Calculated properties

hydroxylated α-cristobalite SiO2(101) with 4.9 single silanols per nm², reaction O-AlEt2* + OH → O-AlEt(OH)* + Et (ligand's substitution by a radical; following O-H* + AlEt3 → O-AlEt2* + C2H6; the grafted Al is bonded to one O and one OH of the surface), surface cell area 1.63 nm² by ωB97M-V//r²SCAN+rVV10 (remark: not checked against measurements; the surface has already gained unpaired spins) → E_ads before reaction (negative = bound) -2.44 eV
Ge(111):H with one H per top Ge, etch step (*Ge)3GeI + HI(g) → (*Ge)2GeI2 + *GeH (HI breaking the Ge-Ge back bond), surface unit cell of 1.25 nm² by HSE06-D3(BJ)//r²SCAN+rVV10 (remark: not checked against measurements) → E_ads before reaction (negative = bound) -0.34 eV, best-site reaction energy, ΔEr, with the separated reactants as the zero of energy 0.55 eV
(0001) face of beta-Si3N4 carrying 6.0 NH2 and 6.0 NH groups per square nanometer, etch step (*N)2(*NH)Si(OCH3) + HCl(g) → (*N)2SiCl(OCH3)···*NH2 (HCl adding across the Si-N back bond (to *NH)), 1.50 nm² supercell by HSE06-D3(BJ)//r²SCAN+rVV10 (remark: not checked against measurements; a proton is already shared or passed in the adsorbed state) → adsorption energy E_ads before reaction (negative = exothermic) -1.10 eV
H/Si(110) at a coverage of one H on every top-layer Si atom, etch step (*Si)(*SiH)2Si• + CH3F(g) → (*Si)(*SiH)2SiF + CH3(g) (the dangling bond taking F from CH3F), 1.25 nm² supercell by RPBE//r²SCAN+rVV10 (remark: not checked against measurements) → adsorption energy E_ads before reaction (negative = exothermic) 0.10 eV, net energy change from isolated reactants to isolated products -0.73 eV, energy change on forming the adsorbed products from the separated reactants -0.70 eV, energy required to desorb the volatile reaction product -0.04 eV
otherwise bare β2(2×4)-reconstructed GaAs(001) surface, reaction AsH3(g) + Cl* → AsH2* + HCl(g) (exchange with a surface group; the molecule's H atom bonds to the surface group's Cl atom, and the rest of the molecule stays on the surface) at a surface Ga atom at the trench's edge, next to an H-covered As atom, in-plane cell area 2.55 nm² by RPBE//r²SCAN+rVV10 (remark: not checked against measurements) → E_ads before reaction (negative = bound) -0.07 eV, E(separated products) − E(separated reactants) 0.53 eV, pre-desorption reaction energy, from separated reactants to adsorbed products 0.66 eV, energy cost of desorbing the gaseous product from the surface -0.13 eV